DFT results

When Cd-site Ta (TaCd) in cadmium telluride (charge +3, atom: Te with 1 Ta at 2.64 Å and 3 Cd at 3.08 Å, 2.6 Å from the defect) is calculated with PBEsol ΔSCF on r²SCAN geometries (remark: such values missed their lab check, which had only other elements; less sure, as charge may have moved towards the hole), the core-level Te 3d binding-energy shift (relative to the perfect crystal) is 1.02 eV.